Computed values

Task: estimate the HSEsol result for MnBr2 (manganese dibromide) (C2/m, monoclinic) (constrained to the MnCl2 lattice).
Answer: net magnetic moment μ 0.00 μB per atom

Task: estimate the MACE-MPA-0 (machine-learned potential) result for La2AuCuSe4 (Pma2) (remark: without LO-TO splitting).
Answer: highest Γ-point phonon frequency 193 1/cm